Computed values

tetragonal Bi1 N1 Y2 (P4/nmm) by vdW-DF-C09 => calculated band gap 0.00 eV
Ga2AlNAs2 (P-3m1), on the lattice of In2AlNAs2 by HSE06 => calculated band gap 0.00 eV
rhombohedral Ge1 K1 P1 (R3m) by HSE06 => calculated band gap 1.38 eV
AgCuAu3Sn3 (P3m1) by r2SCAN => calculated band gap 0.00 eV